{"formula": "Ti2Ru3Ni", "sg": "R-3m, No. 166", "xc": "LAK", "remark": "doubtful: it includes the strain energy of another functional's geometry", "formation energy from the elements [eV atom⁻¹]": -0.21}
{"formula": "Ti2NbZn3", "sg": "P4/mmm, No. 123", "xc": "GGA-PBEsol", "formation energy from the elements [eV atom⁻¹]": -0.18}
{"formula": "InSi5", "sg": "P4/mmm, No. 123", "xc": "HSE06 hybrid DFT", "formation energy from the elements [eV atom⁻¹]": 0.55}
{"formula": "HfZrTi2Ge2Si6", "sg": "C2, No. 5", "xc": "PET-MAD-S 1.6 (machine-learned potential)", "formation energy from the elements [eV atom⁻¹]": -0.45}
{"formula": "K2SiAs2", "sg": "Ibam, No. 72", "xc": "r2SCAN meta-GGA", "formation energy from the elements [eV atom⁻¹]": -0.59}
{"formula": "TaRuCu2", "sg": "I4/mmm, No. 139", "xc": "GGA-PBEsol", "formation energy from the elements [eV atom⁻¹]": -0.10}
{"formula": "CdGa4P4Se", "sg": "R3m, No. 160", "xc": "r²SCAN+D3(BJ)", "formation energy from the elements [eV atom⁻¹]": -0.52}
{"formula": "In2Ga3Al2As7", "sg": "R3m", "xc": "r2SCAN meta-GGA", "formation energy from the elements [eV atom⁻¹]": -0.46}